| Formula | Symmetry | Case | Theory | Remark | Result |
|---|---|---|---|---|---|
| gas-phase oxidative addition Pt(acac)2 + N2H4 → Pt(acac)2(NH2)2 | - | acac: acetylacetonate | transition-state theory with Eckart tunneling on PBE0-D3(BJ)//ωB97X-D3(BJ) | the same calculation in ωB97M-V missed its lab check on rates; spin-contaminated; may be far slower at low pressure | log10 k at 100 °C (high-pressure limit, k in cm³ molecule⁻¹ s⁻¹) -46.4; log10 k at 200 °C (high-pressure limit, k in cm³ molecule⁻¹ s⁻¹) -39.4; log10 k at 300 °C (high-pressure limit, k in cm³ molecule⁻¹ s⁻¹) -34.9; log10 k at 400 °C (high-pressure limit, k in cm³ molecule⁻¹ s⁻¹) -31.6 |
| beta-Si3N4 | - | C_Si-B_Si pair, net magnetization 2 μB (q = +1), 1 μB (q = 0), metastable geometry for q = +1 | DFT (r2SCAN) | one charge would lose its carrier to a band; from an extrapolated curve; such values missed their lab check | ΔE_rel at q = +1, initial geometry q = 0 0.59 eV; electron–phonon coupling strength (Huang–Rhys factor) in charge state +1, from the geometry of charge state 0 10 |
| orthorhombic Au2Ca | #74 | - | LAK | not checked against measurements | AFS (sum of spin-up and spin-down) 18.9 Å⁻²; mean Fermi velocity vF 9.30 ×10⁵ m/s; Fermi-level DOS per atom 0.295 states/(eV atom) |
| m-HfO2 | - | Lu_Hf center, charge +1, spin 1, about C1 symmetry, nucleus: O with 3 Hf at 2.05 to 2.15 Å, 2.66 Å from the atom with the most spin | hybrid DFT (HSE06) | a lower, rearranged state exists | ¹⁷O A-tensor eigenvalue of smallest magnitude 0.12 MHz; oxygen-17 hyperfine interaction tensor eigenvalue with the middle absolute value 0.50 MHz; ¹⁷O principal hyperfine coupling constant (largest in magnitude) -16.4 MHz; core contribution to the ¹⁷O Fermi contact term 4.76 MHz |
| GaN | - | Mn_Ga-Mg_Ga pair, q = 0, S = 3/2, approximate Cs symmetry | DD-PBE0 on HSE06 geometries | - | combined contribution of all gallium atoms to the net spin magnetisation 0.10 electrons; combined contribution of all magnesium atoms to the net spin magnetisation 0.00 electrons; combined contribution of all manganese atoms to the net spin magnetisation 2.97 electrons; combined contribution of all nitrogen atoms to the net spin magnetisation -0.08 electrons |
| antipolar orthorhombic (Pbca) Hf0.5Zr0.5O2 with N on 3.12% of the anion sites and compensating vacancies on 1.56% of the O sites | - | clamped to the polar phase's (111) plane at 0% biaxial strain, in its own lowest orientation, one quasi-random Hf16Zr16O61N2 cell | DFT (PBEsol) | not checked against measurements | energy relative to the polar orthorhombic Pca2_1 film -9.6 meV per formula unit |
| reaction Ir(cod)* + O* → Ir(cyclo[CCH2CH2CHCHCH2CH2CH])* + OH* on Ir(100) | - | cod: 1,5-cyclooctadiene | harmonic transition-state theory on rev-vdW-DF2 | this method missed its lab check on barriers | log10 of the forward rate coefficient in s⁻¹ per surface site at 200 °C, for unit coverages of the reactants 6.0; log10 of the forward rate coefficient in s⁻¹ per surface site at 300 °C, for unit coverages of the reactants 7.1; log10 of the forward rate coefficient in s⁻¹ per surface site at 400 °C, for unit coverages of the reactants 7.9; 300 °C reverse rate constant per site at unit coverages, log10(k/s⁻¹) 5.1 |
| orthorhombic perovskite ZrPbO3 | #55 | Hf_Pb center, lattice site 4g, 4 bonds to O averaging 2.50 Å | hybrid DFT (HSE06) | spin-orbit coupling matters here, and is left out; less sure for a partly filled d or f shell; the host's gap is unsure | (2+/0) thermodynamic transition level above the valence band edge 3.27 eV; (2+/0) thermodynamic transition level below the conduction band edge 0.65 eV |
| cubic BN | #216 | Sn_i center, at the global minimum of its migration energy profile | DFT (r2SCAN) | a rival form or path lies close; not checked against measurements | Ω_rel for q = +2 with EF at the valence-band maximum 27.2 Å³; ΔV_rel (q = +2, EF = EC) 28.3 Å³ |
| the gas-phase protolysis Mo(OH)2Cl2 + H2O → Mo(OH)3Cl + HCl | - | - | ωB97X-D3(BJ) | - | Mo–Cl interatomic distance for the bond that reacts in the first reactant 2.26 angstrom; Mayer bond order of the reacting Mo-Cl bond in the first reactant 1.01; Hirshfeld partial charge on the Mo atom of the first reactant 0.76 e; second reactant's reacting H–O bond length 0.96 angstrom; Mayer bond order of the reacting H-O bond in the second reactant 1.00 |
| tetragonal SnZn2O4 | #91 | B_Sn center | DD-RSH-CAM | a further charge may be stable; this method missed its lab check | minimum stable charge q_min -1 e |
| freestanding ZrO2 membrane with (001) faces and 6 cation layers, derived from the monoclinic P21/c polymorph | - | 2×1 cell, bare, Al–F codoped (1 Al for Zr, 1 F for O) per 54 Å² cell, dopants in the outermost cation layer | one-shot HSE06 on r²SCAN+rVV10 orbitals and geometries | not checked against measurements; the k-mesh can miss a band edge | ionization energy (IE) on the side nearer the dopant atoms 9.20 eV; energy from the valence band maximum to the vacuum level at the far face 8.86 eV; electron affinity of the surface near the dopants 3.70 eV; electron affinity χ on the far side of the film 3.35 eV; theoretical electronic band gap (counting any surface states) 5.50 eV |